DFT results

Formula & Symmetry & System & Theory & Result \\
\hline
AuCuRb2Se2 & C2/m, #12 & - & PET-OMAD-S+D3(BJ) (machine-learned potential) & bulk modulus 21 GPa \\
CdAl4As2P2S & Pm & -0.75% biaxial strain in the (001) plane & MACE-MPA-0 (machine-learned potential) & volume 22.4 Å³ per atom \\